Simulation summary

Crystal	Symmetry	System	Theory	Remark	Result
SnSi₅C₄Ge₂	P3m1, #156	-	rev-vdW-DF2	-	DOS within ~0.4 eV of E_F 0.159 states/eV per atom
ReMo₂TiS₈	P3m1, #156	-	PBE+D3(BJ)	-	DOS within ~0.4 eV of E_F 0.297 states/eV per atom; spin polarization P close to the Fermi level 18.05 %; largest atomic spin magnetic moment 0.454 μB
Ni₃Mo₂P	P6₃/mmc, #194	-2.25% biaxial strain in the (10-10) plane	WC	-	DOS within ~0.4 eV of E_F 0.813 states/eV per atom
NiWZr	Imma, #74	spins ferromagnetic	PBEsol	-	DOS within ~0.4 eV of E_F 1.232 states/eV per atom; largest atomic spin magnetic moment 0.002 μB; spin polarization P close to the Fermi level -0.33 %
ReMoW₂S₈	Imm2, #44	-3.6% uniaxial strain along [100], other dimensions held	GFN1-xTB (tight binding)	doubtful: it relaxed to a cell whose proportions differ from the given one's by over 8%	DOS within ~0.4 eV of E_F 0.235 states/eV per atom; energy difference ΔE with respect to the unstrained lattice 11.01 meV atom⁻¹; longitudinal stress in uniaxial tension (+) or compression (−) -5.331 GPa
MoMn₂	P6₃/mmc, #194	-	PBEsol	-	DOS within ~0.4 eV of E_F 1.258 states/eV per atom
Sn₆SiC₅	Cm, #8	-	r²SCAN+D3(BJ)	-	DOS within ~0.4 eV of E_F 0.234 states/eV per atom
ordered Hf₀.₂₅Ti₀.₇₅Si	P2₁/m, #11	-2.25% uniaxial strain along [100], other dimensions held	PBE	-	DOS within ~0.4 eV of E_F 0.388 states/eV per atom; energy difference ΔE with respect to the unstrained lattice 7.979 meV atom⁻¹; longitudinal stress in uniaxial tension (+) or compression (−) -7.303 GPa